DFT results

HSE06@PBE run on monoclinic SrGa2As2 (P2_1/c), under biaxial strain of -1% in the (001) plane finished: theoretical direct band gap = 1.856 eV
r²SCAN+D3(BJ)-ATM run on cubic NaBaTiBiO6 (F-43m) finished: theoretical direct band gap = 1.311 eV
GW (G₀W₀@PBE) run on Li4PCl (R-3m), -4.5% biaxial strain in the (0001) plane finished: theoretical direct band gap = 1.756 eV
HSE06@PBE run on tetragonal Cd2MgS3 (I-4m2) finished: theoretical direct band gap = 2.710 eV